Calculated properties

trigonal AlMg2La3 (space group P-3m1) / r2SCAN / C_abs/V of a small sphere in water (400–700 nm) 16 μm²/μm³ / C_abs/V of a small sphere in water (700–1350 nm) 4.2 μm²/μm³
monoclinic Ti4CN (space group P2/m) / r2SCAN / C_abs/V of a small sphere in water (400–700 nm) 15 μm²/μm³ / C_abs/V of a small sphere in water (700–1350 nm) 6.0 μm²/μm³
MgPdAgAu (space group F-43m) / r2SCAN / C_abs/V of a small sphere in water (400–700 nm) 32 μm²/μm³ / C_abs/V of a small sphere in water (700–1350 nm) 1.5 μm²/μm³
rhombohedral Ga4IrRu2Sr (space group R-3m) / r2SCAN / C_abs/V of a small sphere in water (400–700 nm) 18 μm²/μm³ / C_abs/V of a small sphere in water (700–1350 nm) 5.9 μm²/μm³
Ni3CuZn4 (space group I4/mmm) / r2SCAN / C_abs/V of a small sphere in water (400–700 nm) 22 μm²/μm³ / C_abs/V of a small sphere in water (700–1350 nm) 5.2 μm²/μm³
tetragonal SnPd2LaP (space group P4/nmm) / r2SCAN / C_abs/V of a small sphere in water (400–700 nm) 17 μm²/μm³ / C_abs/V of a small sphere in water (700–1350 nm) 8.1 μm²/μm³
trigonal CrZrAs2 (space group P-3m1) / r2SCAN / C_abs/V of a small sphere in water (400–700 nm) 16 μm²/μm³ / C_abs/V of a small sphere in water (700–1350 nm) 6.3 μm²/μm³
hexagonal Sc4AuN3 (space group P63/mmc) / r2SCAN / C_abs/V of a small sphere in water (400–700 nm) 20 μm²/μm³ / C_abs/V of a small sphere in water (700–1350 nm) 10 μm²/μm³
SrMgGa2Al2 (space group P-3m1) / r2SCAN / C_abs/V of a small sphere in water (400–700 nm) 12 μm²/μm³ / C_abs/V of a small sphere in water (700–1350 nm) 5.4 μm²/μm³
tetragonal Ag3CuY4 (space group P4/mmm) / r2SCAN / C_abs/V of a small sphere in water (400–700 nm) 33 μm²/μm³ / C_abs/V of a small sphere in water (700–1350 nm) 7.1 μm²/μm³
monoclinic SnAlAu4 (space group C2/m) / r2SCAN / C_abs/V of a small sphere in water (400–700 nm) 13 μm²/μm³ / C_abs/V of a small sphere in water (700–1350 nm) 2.8 μm²/μm³
tetragonal Rh2ScSr (space group P4/mmm) / r2SCAN / C_abs/V of a small sphere in water (400–700 nm) 23 μm²/μm³ / C_abs/V of a small sphere in water (700–1350 nm) 6.8 μm²/μm³